[DFT (r2SCAN)] amorphous InGaZnO4, Zn atom (bonded to 4 O at 1.86 to 2.12 Å), quenched structure 1, no defects (remark: such values missed their lab check; a learned potential made the glass): quadrupole coupling C_Q of ⁶⁷Zn = -26.6 MHz, field-gradient asymmetry η = 0.80